{"compound": "S substituting for Al at the coincidence interface of Al3Sc(111) with two sheets of graphene", "system": "substituting on the most open Al site, one solute atom per 0.87 nm², matched at 3:16 surface cells, rotated by 30°, graphene strained by 1.8% and 1.8%", "method": "r2SCAN+rVV10", "remark": "not checked against measurements; an idealized interface, with no sites tried inside the graphene", "segregation energy from a substitutional site in bulk Al3Sc (negative if bound) [eV]": -1.83}
{"compound": "SiMe3(NEt2) adsorbed on bare β-Mo2N(001)", "system": "coverage 0.69 × 10¹⁴ cm⁻², molecular state", "method": "rev-vdW-DF2", "remark": "the surface is metastable, as it has a lower form", "shortest bond from adsorbate H to surface Mo [Å]": 2.12}
{"compound": "V_O near the Al2O3/Al0.25Ga0.75N(0001) interface", "system": "N-face (000-1) Al0.25Ga0.75N/a-Al2O3 interface 2, site 3.9 Å into the Al2O3, bonded to 4 Al, EF = E_VBM of Al0.25Ga0.75N, μ from O2 molecules", "method": "hybrid DFT (HSE06)", "remark": "one site in one model; a lower structure may be missing; not checked against measurements", "formation energy (charge +2) [eV]": -1.13}
{"compound": "the Σ5 (740)/(810)[001] asymmetric tilt grain boundary in fcc Al", "method": "LAK + Landauer transport", "remark": "the same calculation in r2SCAN missed its lab check", "specific resistance [fΩ m²]": 0.402, "mean electron reflection probability (incident from the (740) grain) [%]": 34.5, "mean electron reflection probability (incident from the (810) grain) [%]": 37.5, "Landauer conductance per area [×10¹⁵ S/m²]": 0.8965}
{"compound": "bare tungsten(110)", "system": "reaction WCl5 → WCl4* + Cl* at a full inhibitor layer of bis(dimethylamino)dimethylsilane (bound by SiMe2(NMe2)2 → SiC4H12N* + C2H6N*; 1.3 per nm²), less one molecule per cell,, at a gas pressure of 10 Pa, in a 1.48 nm² simulation cell", "method": "transition-state theory on rev-vdW-DF2//r2SCAN+rVV10", "remark": "not checked against measurements; from a constrained structure, not a true saddle; with estimated vibrations", "log10 of the rate constant of the reaction from the adsorbed state in s⁻¹ (400 °C)": 13.0, "log10 of the reaction probability per collision (400 °C)": 0.0}
{"compound": "amorphous In-Ga-Zn oxide (In:Ga:Zn = 1:2:1)", "system": "O atom (bonded to 3 Ga and 1 Zn; 3.05 Å from the defect) at an O vacancy (charge +2; the missing O was bonded to 1 In and 2 Ga; nearest metals In at 1.8 Å, Ga at 2.1 Å, Ga at 2.9 Å, Zn at 3.2 Å and Ga at 3.3 Å)", "method": "HSE06 on r2SCAN geometries", "remark": "such values missed their lab check; a learned potential made the glass", "quadrupole coupling C_Q of ¹⁷O [MHz]": 4.01}
{"compound": "amorphous In-Ga-Zn oxide (In:Ga:Zn = 5:1:6)", "system": "O atom (bonded to 1 In, 1 Ga and 1 Zn at 1.80 to 2.11 Å), defect-free, quenched sample 4", "method": "HSE06 on r2SCAN geometries", "remark": "such values missed their lab check; a learned potential made the glass", "quadrupole coupling C_Q of ¹⁷O [MHz]": 4.39}
{"compound": "a-In–Ga–Zn–O with cation ratio In:Ga:Zn = 4:2:3", "system": "In atom (bonded to 6 O; 2.53 Å from the defect) at interstitial H (charge -1; as a hydroxyl; nearest metals Zn at 2.5 Å, In at 2.5 Å, In at 2.5 Å, In at 2.7 Å and Zn at 2.9 Å)", "method": "LAK on r2SCAN geometries", "remark": "such values missed their lab check, which had only other elements; a learned potential made the glass; it may ionize in a larger cell; metals trap two of the electrons, and in HSE06 such forms are almost never as stable as charge +1", "quadrupole coupling C_Q of ¹¹⁵In [MHz]": -91}
{"compound": "CH3NH* dissociation to CH3* + NH* on Si-terminated TiSi2 (C54) (111)", "method": "harmonic transition-state theory on r2SCAN+rVV10//rev-vdW-DF2", "remark": "the same calculation in rev-vdW-DF2 missed its lab check on barriers; a lower minimum than the products' lies just after the saddle", "log10 of the backward rate constant in s⁻¹ (300 °C, per site at unit coverages)": -6.5}
{"compound": "4H-silicon carbide", "space_group": "P6_3mc", "system": "Be_C center, lowest-energy configuration for each charge state", "method": "DD-r2SCAN", "remark": "the same atoms are lower as another defect; not checked against measurements", "lowest principal value of the elastic dipole (positive if it expands the crystal) (charge -2, Fermi level at the valence band top) [eV]": 13.4, "middle principal value of the elastic dipole (positive if it expands the crystal) (charge -2, Fermi level at the valence band top) [eV]": 13.4, "highest principal value of the elastic dipole (positive if it expands the crystal) (charge -2, Fermi level at the valence band top) [eV]": 21.3}
{"compound": "product complex of the gas-phase protolysis IrCp(CO)2 + CH3OH → Ir(CH3O)(CO)2 + CpH", "system": "singlet state", "method": "PBE0-D3(BJ)//ωB97X-D3(BJ)", "remark": "not checked against measurements", "enthalpy at 298 K relative to the separated reactants [kJ/mol]": 58.6}
{"compound": "wurtzite Al0.67Sc0.33N with P on 8.33% of the anion sites", "system": "stress-free, one quasi-random Al32Sc16P4N44 cell, single domain", "method": "r2SCAN+rVV10", "remark": "not checked against measurements", "elastic constant C11 [GPa]": 290, "elastic constant C12 [GPa]": 145, "elastic constant C13 [GPa]": 114, "elastic constant C33 [GPa]": 239, "elastic constant C44 [GPa]": 89}
{"compound": "gaseous ScCl2(NEtMe)", "system": "name: dichloro(ethylmethylamido)scandium", "method": "binary-encounter-Bethe (BEB) theory on Hartree-Fock orbitals with an ωB97M-V threshold", "remark": "not checked against measurements; Hartree-Fock's electronic state may differ from DFT's", "total electron-impact ionization cross section at 70 eV [Å²]": 19.4, "total electron-impact ionization cross section at 100 eV [Å²]": 18.9, "total electron-impact ionization cross section at 200 eV [Å²]": 15.0, "total electron-impact ionization cross section at 500 eV [Å²]": 8.75, "total electron-impact ionization cross section at 1000 eV [Å²]": 5.30}
{"compound": "the reaction AlH3F* → AlH3* + F* on Al-terminated RuAl(100)", "method": "optB88-vdW//rev-vdW-DF2", "remark": "the same calculation in rev-vdW-DF2 missed its lab check", "activation barrier from the adsorbed reactant [eV]": 0.82}
{"compound": "H-covered Ge(001)-2×1, with its top layer of Si", "system": "band of the twist of SiH2 bonded to two Ge (2 modes per cell) at the reacting site before the step H* + H* → H2(g) (with both atoms from the first of two neighbouring top atoms that aren't dimerised (SiH-H and SiH-H); each site atom also has an outer H), A_cell = 2.6 nm²", "method": "rev-vdW-DF2", "harmonic wavenumber (intensity-weighted mean) [cm-1]": 567}
{"compound": "monoclinic hafnia", "system": "Si_Hf–N_i center, charge -1, at a 4-fold site of O, C1 symmetry, atom: the defect's Si, with 3 O and 1 N as neighbours", "method": "DFT (r2SCAN)", "on-site force constant (stiffest axis, with all other atoms held) [eV/Å²]": 42.0, "on-site force constant (middle axis, with all other atoms held) [eV/Å²]": 38.7, "on-site force constant (softest axis, with all other atoms held) [eV/Å²]": 26.2}